First-principles data

According to PET-MAD-S 1.6 (machine-learned potential), Nb3C [Pmmn, #59] has a bulk modulus B0 of 188 GPa.

At the HSE06 level, ordered Cs0.5K0.5TlSe2 [I422, #97] shows an elastic-constant Debye temperature TD of 134.3 K.

According to r2SCAN+SOC, ordered CdS0.2Se0.6Te0.2 [R3m, #160] (remark: doubtful: it includes the strain energy of another functional's geometry) has a formation enthalpy of -0.71 eV per atom.

According to MS-PBEl, Ca3Cu4 [R-3, #148] has a D(E) averaged from about 0.4 eV below to about 0.4 eV above EF of 0.447 states/eV per atom.

According to HSE06, neutral V_Y in KYRuH6 [F-43m, #216] (calculated in a cell of 72 atoms) has an average outward relaxation of the first-neighbor shell around the defect of 0.280 Å and a largest displacement magnitude among host-lattice atoms of 0.363 Å.

At the MS1 level, neutral H_i in PtAgF6 [R-3, #148] (32 atoms per supercell, pure elements as reference) (remark: doubtful: it includes the strain energy of another functional's geometry) shows a formation energy E_f of -1.28 eV.

According to HISS, the (11-20) surface of KMnSbI6 [P312, #149] (7.6 Å thick) has a magnetic moment per atom of 0.56 μB per atom.

According to HSE06, Mg15Sb [P-6m2] has a D(E) averaged from about 0.4 eV below to about 0.4 eV above EF of 0.342 states/eV per atom.

At the r2SCAN level, ordered Cd0.75Zn0.25Se [I-42m, #121] shows a Voigt–Reuss–Hill shear modulus of 18.31 GPa, a VRH-averaged elastic modulus E of 49.48 GPa, a stiffness matrix element C11 of 69.82 GPa, a stiffness matrix element C12 of 48.27 GPa, a stiffness matrix element C13 of 48.26 GPa and a stiffness matrix element C33 of 69.23 GPa.

At the HSE06 level, the (11-20) surface of NiF3 [R-3, #148] (7.2 Å thick) (remark: doubtful: it includes the strain energy of another functional's geometry) shows a specific surface energy of 0.27 J m-2.

According to r2SCAN+D3(BJ), BaSeS [P2_1/m, #11] has a unit-cell parameter a of 4.364 Å, a b of 4.360 Å, a length of lattice vector c of 9.765 Å, a calculated density of 4.554 g/cm³, an avg. NN distance rNN of 2.586 Å and an avg. NN distance (Se) of 2.272 Å.

According to PBEsol+D3(BJ), ordered Al0.625In0.375Sb0.5As0.5 [Cm, #8] has a calculated E_gap of 0.23 eV.

According to HSE06, the (100) surface of HfCoGe2 [P4/nmm, #129] (11.3 Å thick) has a work function Φ of 4.30 eV.

At the PBEsol level, Cl_Te in Cu2HgGeSe2Te2 [C2, #5] (1-in-8 replacement) shows a substitution energy of -0.12 eV.

According to HSE06, Ba6Os2N6O [R-3] (remark: doubtful: the cells may be in different spin or electronic states, so their differences needn't come from the stated change) has an atomic volume of 21.7 Å³/atom.

According to r2SCAN, the (010) surface of SnGe5 [P21/m] (6.2 Å film, hydrogen-capped) has a slab thickness between the outermost non-H nuclei of 4.229 Å and a d_min (non-H atoms only) of 2.433 Å.